Computed values

According to hybrid DFT (HSE06), WP6O9 (P63/mmc) has a calculated smallest direct gap of 2.93 eV and a calculated band gap with SOC of 2.90 eV.
At the hybrid DFT (HSE06) level, Ra2ScZrO5F (P4mm) shows a calculated smallest direct gap of 4.59 eV, a mass density of 7.55 g cm⁻³ and an energy relative to the most stable decomposition products of 39 meV atom⁻¹.